DFT results

Crystal & Space group & Functional & Remark & Result \\
\hline
TiLaSi & P4/nmm, no. 129 & r²SCAN & With all its spins parallel, the crystal lies 26 meV per spin above this order in r2SCAN, which is far more than in the model. So its spins don't follow the model, and none of these values can be relied on & Curie–Weiss temperature 308 K \\
HoCu3Fe4O12 & Im-3 & r2SCAN+U & - & electron band mass 13.00 m_0 \\
Nb5TaC4 & C2/m, no. 12 & r²SCAN & - & ⟨q_Bader⟩(Ta) 1.98 e; ⟨q_Bader⟩(Nb) 1.14 e; ⟨q_Bader⟩(C) -1.92 e \\
Cu2Sc7Se2 & Imm2, no. 44 & r²SCAN & - & spontaneous magnetization 0.12 T; Fermi-level spin polarization 20 % \\